* SrPdF4 (I4/mcm): r2SCAN+rVV10 calculated band gap E_g 1.68 eV
* Cs2Se (Fm-3m): an optimally tuned hybrid (PBE-based) tuned fraction of short-range exact exchange 37.9 %, mean-square spread of the Wannier orbital chosen for optimal tuning 3.15 Å²
* cubic perovskite thallium cadmium chloride: r2SCAN+rVV10 E_form -1.32 eV per atom
* UOs2Be2 (I4/mmm): r2SCAN meta-GGA E_form -0.15 eV per atom
* Ba2Ta4O11 (Pm): DFT (PBE) largest atomic magnetic moment 0.31 μ_B, saturation magnetization 0.00 T, spin polarization ratio at the Fermi energy (absolute value) 0.0 %, magnetic energy difference ΔE = E_other − E_FM (lowest-energy other order) -12 meV per magnetic atom
* europium monosilicide (Cmcm): r2SCAN meta-GGA density ρ 5.99 g cm⁻³, cohesive energy 4.10 eV per atom, electronic DOS g(E_F) 0.82 per eV per atom; vs experiment: density = 5.693 g/cm³ (X-ray)
* MgBeC (P63/mmc): r2SCAN+rVV10 density ρ 2.65 g cm⁻³, E_hull (compound itself excluded from the hull) 170 meV atom⁻¹, cohesive energy 4.45 eV per atom
* Ba2RhNbO6 (Cmcm): r2SCAN meta-GGA calculated band gap E_g 0.38 eV
* ScNbSb (I4/mmm): r2SCAN meta-GGA rigidity modulus 50 GPa, Young's modulus E 131 GPa
* LiCaSb (Pnma): HSE06 hybrid DFT calculated E_g (direct) 1.22 eV
* Zr2Ni9Pt (P-4m2): r2SCAN meta-GGA magnetic moment per atom 0.24 μB/atom
* Ca2MnO3Cl (P4/nmm): r2SCAN meta-GGA E_form -2.74 eV per atom
* LiAlS2 (Pna21): HSE06 hybrid DFT calculated band gap E_g 5.33 eV
* ScHfSi2 (Amm2): r2SCAN meta-GGA E_form -0.85 eV per atom
* Li6TiO5 (I4mm): r2SCAN meta-GGA magnetic moment per atom 0.00 μB/atom
* CdRhF7 (Cmcm): r2SCAN meta-GGA magnetic moment per atom 0.00 μB/atom